Mg2RuIn in P63/mmc, (0001) surface, 4.2 Å film by hybrid DFT (HSE06) → calculated E_gap 0.00 eV
tetragonal ZrOTe in P4/nmm, 2D slab, 1-layer-thick film by DFT-PBEsol → calculated E_gap 0.66 eV
CaScSe2, (100) film, about 8 Å thick ({110} on the underlying cubic axes) by DFT-PBEsol → calculated E_gap 0.00 eV
CoRhF6 in R-3, (11-20) surface, 7.4 Å film by DFT (r2SCAN) → calculated E_gap 0.16 eV